First-principles data

Within DFT (PBEsol), In2GaAs2Bi (Cm, no. 8) (remark: metallic, and in good metals electrons carry most of the heat; the lattice part leaves out scattering by electrons, so may be too high) is found to have a lowest optical-branch frequency at the BZ center (negative for an imaginary mode) of 28.68 cm⁻¹, an orientation-averaged phonon thermal conductivity at 300 K of 4.451 W/m-K and a mean phonon thermal conductivity κ_ph at 300 K, excluding phonon-isotope scattering of 4.457 W/m-K.